Simulation summary

r2SCAN run on non-crystalline In-Zn oxide of metal composition In:Zn = 2:1, O atom (neighbours In at 2.07 Å (which has 5 O), In at 2.13 Å (5 O), In at 2.15 Å (6 O)), sample 3, generated by quenching, no defect introduced (remark: not checked against measurements; a learned potential made the glass) finished: initial-state O 1s core-level binding energy shift relative to the O average in the defect-free film = -0.25 eV
TASK on r2SCAN+rVV10 geometries run on MoS₂ (2H polytype, P63/mmc) containing 5.8×10²⁰ Re atoms per cm³ on 3.12% of its Mo lattice sites, layered bulk, neutral dopants in a periodic supercell, undoped r2SCAN+rVV10 lattice parameters, without SOC (remark: not checked against measurements; the sampled k-points may miss some valleys) finished: Fermi level position above the CBM (pristine host, same electron density, compensating jellium) = 0.016 eV
HSE06 run on hexagonal GaN, (As_{N} + Cd_{Ga}) complex, charge 0, spin 1/2, about Cs symmetry, nucleus: As with 3 Ga at 2.27 to 2.28 Å and 1 Cd at 2.47 Å, part of the defect and with the most spin (remark: the isotropic part lacks core polarization; in a test radical the isotropic part was over 25% off the all-electron value) finished: ⁷⁵As isotropic hyperfine coupling constant a_iso = 36.4 MHz, ⁷⁵As anisotropic HFCC (A∥ − A_iso)/2 = 196 MHz
HSE06 run on Cl on O's site in amorphous Ga-Zn oxide (Ga:Zn = 1:1), at an O site originally bonded to Ga at 1.83 Å, Ga at 1.84 Å, Zn at 1.98 Å (remark: a learned potential made the glass; not checked against measurements; one site in one model; includes a lasting rearrangement of the glass) finished: Fermi level, counted upwards from the conduction band minimum, at which the ion takes two electrons and parts into a neutral O vacancy and a distant ion (charge +1) = -0.03 eV
r2SCAN+rVV10 run on porous OSG (SiCOH) network of composition Si₂₇C₁₈O₄₅H₅₄ with three Si atoms for every two methyl groups, one NO molecule, energetically preferred site in one glass model, centered 2.43 Å from the nearest atom of the unperturbed network, closest approach O–H at 2.72 Å (remark: not checked against measurements; the glass is a bond-switching model; the search can miss sites where the gas takes an electron or reacts) finished: solution energy E_sol (gas-phase reference, negative = bound) = -0.23 eV, zero-point energy (ZPE) contribution to the energy of solution = 0.02 eV
LAK on r2SCAN geometries run on non-crystalline In-Zn oxide of metal composition In:Zn = 1:5, Zn atom (bonded to 4 O at 1.95 to 2.04 Å), sample 4, generated by quenching, no defect introduced (remark: such values missed their lab check; a learned potential made the glass) finished: ⁶⁷Zn NQCC (C_Q) = 18.4 MHz
rev-vdW-DF2 run on α-cristobalite SiO₂(101) slab bearing 4.9 single silanols (≡Si-OH) per square nanometer of surface, band of the O-H stretch of weakly hydrogen-bonded OH bonded to Si (the lower in wavenumber of 2 such; one mode per cell) at the reacting site after the step O-SiMe3* + ZnEt2 → O-ZnEt* + SiMe3Et (earlier: SiMe3(NMe2) binds at O-H and loses NMe2 as HNMe2), cell area 1.6 nm² (remark: the product may have lower forms) finished: mean bond distance of the stretching bonds = 0.981 angstrom
LAK ΔSCF on r2SCAN geometries run on amorphous 2:1:2 indium-gallium-zinc oxide, O atom (neighbours Ga at 1.82 Å (which has 4 O), Zn at 2.01 Å (4 O), In at 2.28 Å (5 O), In at 2.46 Å (6 O); 3.28 Å from the defect) at an O vacancy (charge +2; the missing O was bonded to 3 In; nearest metals In at 2.3 Å, In at 2.4 Å, In at 2.5 Å, Zn at 3.2 Å and In at 3.4 Å) (remark: not checked against measurements; a learned potential made the glass; includes a lasting rearrangement of the glass; without the cell's charged background, about 0.2 eV higher per unit of positive charge) finished: ΔBE(O 1s) relative to the O mean in the defect-free film = 0.39 eV